Computed values

Formula  System  Functional  Remark  Shortest bond length Ru-Ru [Å]  Longest bond length Ru-Ru [Å]  Bond length Ru-Xe (to the adsorbate) [Å]
(2×2)-O/Ru(0001) (0.25 ML, hcp hollow)  surface Ru atom (bonded to 9 Ru, and to Xe of the adsorbate; 1.2 Å below the adsorbate-free surface's top heavy atom) beside reacted XeF2 (split into Xe (on Ru) and 2 × F (on Ru)), coverage = 0.99/nm2  r²SCAN+rVV10  other products may be lower  2.57  2.71  2.96